Calculated properties

r2SCAN predicts that Ar at an interstitial site in MoN (Pnma) (minimum-energy configuration, Ar_N plus kicked-out N, Ar coordination 6 Mo + 9 N, off-lattice host N) has a shortest Ar-Mo distance of 2.42 Å, a shortest Ar-N distance of 2.66 Å and a distance of Ar from the nearest ideal N site (a vacated one) of 0.03 Å.